First-principles data

Task: estimate the PET-OMat-S (machine-learned potential) result for ScTiMn4 in F-43m.
Answer: Voigt–Reuss–Hill shear modulus 29.53 GPa, VRH-averaged elastic modulus E 83.61 GPa, single-crystal elastic constant C11 205.5 GPa, single-crystal elastic constant C12 145.7 GPa, single-crystal elastic constant C44 29.27 GPa and Poisson's ratio from the Hill-averaged bulk and shear moduli 0.416

Task: estimate the MACE-MPA-0 (machine-learned potential) result for the Zr-Ag-Zn compound ZrAgZn₄ in No. 216.
Answer: Voigt–Reuss–Hill shear modulus 9.28 GPa, VRH-averaged elastic modulus E 26.80 GPa, single-crystal elastic constant C11 85.63 GPa, single-crystal elastic constant C12 77.67 GPa, single-crystal elastic constant C44 16.17 GPa and Poisson's ratio from the Hill-averaged bulk and shear moduli 0.444

Q: What does PET-OMAD-S (machine-learned potential) give for the cadmium lead antimonide CdPbSb₂ in No. 122?
A: The Voigt–Reuss–Hill shear modulus is 12.16 GPa, the VRH-averaged elastic modulus E is 33.04 GPa, the single-crystal elastic constant C11 is 46.98 GPa, the single-crystal elastic constant C12 is 34.17 GPa, the single-crystal elastic constant C13 is 34.46 GPa and the single-crystal elastic constant C33 is 50.14 GPa.

Task: estimate the PET-MAD-S 1.6 (machine-learned potential) result for the Ca-Hf-Ir-Al compound CaHfIrAl in No. 216.
Answer: Voigt–Reuss–Hill shear modulus 50.11 GPa, VRH-averaged elastic modulus E 131.3 GPa, single-crystal elastic constant C11 179.0 GPa, single-crystal elastic constant C12 82.89 GPa, single-crystal elastic constant C44 51.55 GPa and Poisson's ratio from the Hill-averaged bulk and shear moduli 0.310

Task: estimate the PET-MAD-S 1.6 (machine-learned potential) result for Fr2AsOCl5 in I4mm.
Answer: Voigt–Reuss–Hill shear modulus 9.01 GPa, VRH-averaged elastic modulus E 23.69 GPa, single-crystal elastic constant C11 34.55 GPa, single-crystal elastic constant C12 10.44 GPa, single-crystal elastic constant C13 17.83 GPa and single-crystal elastic constant C33 31.89 GPa

Task: estimate the PET-OMAD-S (machine-learned potential) result for Nb2Pt in P4/nmm.
Answer: Voigt–Reuss–Hill shear modulus 55.46 GPa, VRH-averaged elastic modulus E 151.3 GPa, single-crystal elastic constant C11 233.2 GPa, single-crystal elastic constant C12 177.0 GPa, single-crystal elastic constant C13 143.1 GPa and single-crystal elastic constant C33 275.5 GPa

Task: estimate the PET-OMat-S (machine-learned potential) result for the Pt-Rh compound PtRh₅ in No. 189.
Answer: Voigt–Reuss–Hill shear modulus 78.61 GPa, VRH-averaged elastic modulus E 213.6 GPa, single-crystal elastic constant C11 394.9 GPa, single-crystal elastic constant C12 179.8 GPa, single-crystal elastic constant C13 176.0 GPa and single-crystal elastic constant C33 413.3 GPa

Task: estimate the PET-OMAD-S (machine-learned potential) result for the indium tin antimonide InSnSb in No. 186.
Answer: Voigt–Reuss–Hill shear modulus 15.21 GPa, VRH-averaged elastic modulus E 40.01 GPa, single-crystal elastic constant C11 50.28 GPa, single-crystal elastic constant C12 29.91 GPa, single-crystal elastic constant C13 29.97 GPa and single-crystal elastic constant C33 45.11 GPa

Q: What does PET-MAD-S 1.6 (machine-learned potential) give for In6GaSb7 in R3m?
A: The Voigt–Reuss–Hill shear modulus is 21.71 GPa, the VRH-averaged elastic modulus E is 55.97 GPa, the single-crystal elastic constant C11 is 77.16 GPa, the single-crystal elastic constant C12 is 28.99 GPa, the single-crystal elastic constant C13 is 25.25 GPa and the single-crystal elastic constant C33 is 84.26 GPa.

Task: estimate the PET-OMat-S+D3(BJ) (machine-learned potential) result for Y2S2BrI in Pmm2.
Answer: Voigt–Reuss–Hill shear modulus 17.27 GPa, VRH-averaged elastic modulus E 42.99 GPa and Poisson's ratio from the Hill-averaged bulk and shear moduli 0.244

Task: estimate the HSE06 result for the lutetium tantalum nitride LuTaN₂ in No. 194.
Answer: Voigt–Reuss–Hill shear modulus 202.0 GPa, VRH-averaged elastic modulus E 488.2 GPa, single-crystal elastic constant C11 542.0 GPa, single-crystal elastic constant C12 150.5 GPa, single-crystal elastic constant C13 137.8 GPa and single-crystal elastic constant C33 573.4 GPa

Task: estimate the PET-OMat-S (machine-learned potential) result for ordered Al₀.₅In₀.₅P₀.₅As₀.₂₅Sb₀.₂₅ in No. 1.
Answer: Voigt–Reuss–Hill shear modulus 31.95 GPa, VRH-averaged elastic modulus E 81.08 GPa, frequency of the highest optical mode at Γ in the computed cell 409.1 cm^-1, mixing energy relative to In₄P₂AsSb and Al₄P₂AsSb in the I4̄ structure -0.390 meV atom⁻¹, Poisson's ratio from the Hill-averaged bulk and shear moduli 0.269 and hardness (Vickers, empirical estimate) 4.825 GPa

Task: estimate the PBEsol result for Cs2H2S in C2/c.
Answer: Voigt–Reuss–Hill shear modulus 7.37 GPa, VRH-averaged elastic modulus E 19.24 GPa, Poisson's ratio from the Hill-averaged bulk and shear moduli 0.306, polycrystalline longitudinal sound velocity 2.607 km s⁻¹ and S-wave velocity of the polycrystalline material 1.379 km s⁻¹

Q: What does PET-OMat-S (machine-learned potential) give for HfZrTiN3 in P3m1?
A: The Voigt–Reuss–Hill shear modulus is 143.4 GPa, the VRH-averaged elastic modulus E is 359.6 GPa, the single-crystal elastic constant C11 is 419.1 GPa, the single-crystal elastic constant C12 is 138.3 GPa, the single-crystal elastic constant C13 is 167.9 GPa and the single-crystal elastic constant C33 is 404.8 GPa.

Task: estimate the MACE-MPA-0 (machine-learned potential) result for the Ta-Mo-Rh compound TaMo₅Rh₂ in No. 115.
Answer: Voigt–Reuss–Hill shear modulus 76.81 GPa, VRH-averaged elastic modulus E 210.1 GPa, single-crystal elastic constant C11 436.0 GPa, single-crystal elastic constant C12 197.8 GPa, single-crystal elastic constant C13 178.3 GPa and single-crystal elastic constant C33 398.1 GPa

Q: What does EAM (force field) give for the Co-Ni-Pt-Cu compound Co₄Ni₃Pt₃Cu₂ in No. 139?
A: The Voigt–Reuss–Hill shear modulus is 57.37 GPa, the VRH-averaged elastic modulus E is 156.2 GPa, the frequency of the highest optical mode at Γ in the computed cell is 279.8 cm^-1, the mixing energy relative to Co₂Pt₃Cu and Co₂Ni₃Cu in the P4/mmm structure is -38.99 meV atom⁻¹, the Poisson's ratio from the Hill-averaged bulk and shear moduli is 0.362 and the polycrystalline longitudinal sound velocity is 4.473 km s⁻¹.

Task: estimate the PET-OMAD-S (machine-learned potential) result for the Mg-Cu-Pb compound Mg₃Cu₂Pb in No. 123.
Answer: Voigt–Reuss–Hill shear modulus 23.07 GPa, VRH-averaged elastic modulus E 60.82 GPa, single-crystal elastic constant C11 90.24 GPa, single-crystal elastic constant C12 39.12 GPa, single-crystal elastic constant C13 41.68 GPa and single-crystal elastic constant C33 76.91 GPa

Task: estimate the SevenNet-l3i5 (machine-learned potential) result for Pb6S5Se in C2/m.
Answer: Voigt–Reuss–Hill shear modulus 24.02 GPa, VRH-averaged elastic modulus E 62.32 GPa, Poisson's ratio from the Hill-averaged bulk and shear moduli 0.297, polycrystalline longitudinal sound velocity 3.347 km s⁻¹, S-wave velocity of the polycrystalline material 1.798 km s⁻¹ and Debye temperature derived from elastic moduli 197.8 K

Task: estimate the PBEsol result for the thallium indium bromide TlIn₃Br₄ in No. 65.
Answer: Voigt–Reuss–Hill shear modulus 6.45 GPa, VRH-averaged elastic modulus E 17.55 GPa, Poisson's ratio from the Hill-averaged bulk and shear moduli 0.360, polycrystalline longitudinal sound velocity 2.377 km s⁻¹ and S-wave velocity of the polycrystalline material 1.111 km s⁻¹

Q: What does PET-OMat-S (machine-learned potential) give for cesium tellurate (Cs₂TeO₄) in No. 139?
A: The Voigt–Reuss–Hill shear modulus is 37.55 GPa, the VRH-averaged elastic modulus E is 88.42 GPa, the single-crystal elastic constant C11 is 126.7 GPa, the single-crystal elastic constant C12 is 20.50 GPa, the single-crystal elastic constant C13 is 24.04 GPa and the single-crystal elastic constant C33 is 52.57 GPa.

Q: What does PET-OMat-S (machine-learned potential) give for the nickel aluminum silicide NiAl₄Si in No. 123?
A: The Voigt–Reuss–Hill shear modulus is 39.27 GPa, the VRH-averaged elastic modulus E is 103.1 GPa, the single-crystal elastic constant C11 is 146.2 GPa, the single-crystal elastic constant C12 is 69.79 GPa, the single-crystal elastic constant C13 is 66.02 GPa and the single-crystal elastic constant C33 is 131.6 GPa.

Task: estimate the MACE-MPA-0 (machine-learned potential) result for CaSc2Pt3 in P4/mmm.
Answer: Voigt–Reuss–Hill shear modulus 36.30 GPa, VRH-averaged elastic modulus E 96.24 GPa, single-crystal elastic constant C11 123.1 GPa, single-crystal elastic constant C12 72.08 GPa, single-crystal elastic constant C13 72.15 GPa and single-crystal elastic constant C33 151.9 GPa

Q: What does EAM (force field) give for Cu5Ag3 in Amm2?
A: The Voigt–Reuss–Hill shear modulus is 24.70 GPa, the VRH-averaged elastic modulus E is 69.06 GPa, the Poisson's ratio from the Hill-averaged bulk and shear moduli is 0.398, the polycrystalline longitudinal sound velocity is 3.954 km s⁻¹, the S-wave velocity of the polycrystalline material is 1.627 km s⁻¹ and the Debye temperature derived from elastic moduli is 226.0 K.

Q: What does PBEsol give for ordered AuSeI₀.₂₅Br₀.₇₅ in No. 1?
A: The Voigt–Reuss–Hill shear modulus is 9.22 GPa, the VRH-averaged elastic modulus E is 23.74 GPa, the Poisson's ratio from the Hill-averaged bulk and shear moduli is 0.287, the polycrystalline longitudinal sound velocity is 2.066 km s⁻¹ and the S-wave velocity of the polycrystalline material is 1.129 km s⁻¹.